r2SCAN+rVV10 run on C22H38N2O6S2 in P-1, triclinic finished: electron density-of-states effective mass = 8.6 mₑ, CB effective density of states at 300 K = 6.3e+20 cm⁻³, energy difference between the first and second conduction bands = 0.88 eV, valence-band hole effective mass = 25 mₑ, DOS effective mass m*_DOS (holes) = 15 mₑ, effective DOS N_v (T = 300 K) = 1.4e+21 cm⁻³
DFT-r2SCAN run on α-Ga4GeO8 finished: electron density-of-states effective mass = 0.29 mₑ, CB effective density of states at 300 K = 3.8e+18 cm⁻³, energy difference between the first and second conduction bands = 2.70 eV, valence-band hole effective mass = 5.3 mₑ, DOS effective mass m*_DOS (holes) = 7.0 mₑ, effective DOS N_v (T = 300 K) = 4.6e+20 cm⁻³
r2SCAN+rVV10 run on WMoSe4 in P-6m2 finished: electron density-of-states effective mass = 2.0 mₑ, CB effective density of states at 300 K = 6.9e+19 cm⁻³, energy difference between the first and second conduction bands = 0.31 eV, valence-band hole effective mass = 0.92 mₑ, DOS effective mass m*_DOS (holes) = 0.91 mₑ, effective DOS N_v (T = 300 K) = 2.2e+19 cm⁻³
r2SCAN+rVV10 run on Cs2PuCl6 in Fm-3m finished: electron density-of-states effective mass = 12 mₑ, CB effective density of states at 300 K = 9.8e+20 cm⁻³, splitting between the lowest CB and the next like-spin CB = 0.00 eV, DOS effective mass m*_DOS (holes) = 25 mₑ, effective DOS N_v (T = 300 K) = 3.2e+21 cm⁻³, separation of the two highest valence bands in the VBM spin channel = 0.17 eV
DFT-r2SCAN run on Cu2MgO4 in I4_1/amd, tetragonal finished: electron density-of-states effective mass = 5.6 mₑ, CB effective density of states at 300 K = 3.3e+20 cm⁻³, energy difference between the first and second conduction bands = 0.00 eV, valence-band hole effective mass = 4.3 mₑ, DOS effective mass m*_DOS (holes) = 6.8 mₑ, effective DOS N_v (T = 300 K) = 4.4e+20 cm⁻³
DFT-r2SCAN run on TmN in Fm-3m finished: electron density-of-states effective mass = 0.59 mₑ, CB effective density of states at 300 K = 1.2e+19 cm⁻³, valence-band hole effective mass = 0.48 mₑ, DOS effective mass m*_DOS (holes) = 1.2 mₑ, effective DOS N_v (T = 300 K) = 3.2e+19 cm⁻³, ΔE(VB1–VB2) = 0.00 eV
r2SCAN+rVV10 run on Nd2Rb3SmTe6 in C2/m, monoclinic finished: electron density-of-states effective mass = 1.3 mₑ, CB effective density of states at 300 K = 3.8e+19 cm⁻³, energy difference between the first and second conduction bands = 0.21 eV, valence-band hole effective mass = 0.54 mₑ, DOS effective mass m*_DOS (holes) = 1.1 mₑ, effective DOS N_v (T = 300 K) = 2.8e+19 cm⁻³
r2SCAN+rVV10 run on C21H16N2 in P-1, triclinic finished: electron density-of-states effective mass = 2.4 mₑ, CB effective density of states at 300 K = 9.5e+19 cm⁻³, energy difference between the first and second conduction bands = 0.10 eV, valence-band hole effective mass = 6.1 mₑ, DOS effective mass m*_DOS (holes) = 7.9 mₑ, effective DOS N_v (T = 300 K) = 5.6e+20 cm⁻³
DFT-r2SCAN run on Cu2HfSSe2 in C2/m, monoclinic finished: electron density-of-states effective mass = 1.2 mₑ, CB effective density of states at 300 K = 3.2e+19 cm⁻³, energy difference between the first and second conduction bands = 0.49 eV, valence-band hole effective mass = 0.95 mₑ, DOS effective mass m*_DOS (holes) = 2.1 mₑ, effective DOS N_v (T = 300 K) = 7.5e+19 cm⁻³
DFT-r2SCAN run on Gd6O12W in R-3, rhombohedral finished: electron density-of-states effective mass = 14 mₑ, CB effective density of states at 300 K = 1.3e+21 cm⁻³, splitting between the lowest CB and the next like-spin CB = 0.06 eV, valence-band hole effective mass = 5.6 mₑ, DOS effective mass m*_DOS (holes) = 15 mₑ, effective DOS N_v (T = 300 K) = 1.5e+21 cm⁻³
r2SCAN+U run on Br6HgTlU in P-31c, trigonal finished: electron density-of-states effective mass = 20 mₑ, CB effective density of states at 300 K = 2.3e+21 cm⁻³, splitting between the lowest CB and the next like-spin CB = 0.00 eV, valence-band hole effective mass = 3.9 mₑ, DOS effective mass m*_DOS (holes) = 3.4 mₑ, effective DOS N_v (T = 300 K) = 1.6e+20 cm⁻³
r2SCAN+rVV10 run on At6Li2U in P-31m, trigonal finished: electron density-of-states effective mass = 9.4 mₑ, CB effective density of states at 300 K = 7.2e+20 cm⁻³, splitting between the lowest CB and the next like-spin CB = 0.00 eV, valence-band hole effective mass = 4.5 mₑ, DOS effective mass m*_DOS (holes) = 4.2 mₑ, effective DOS N_v (T = 300 K) = 2.2e+20 cm⁻³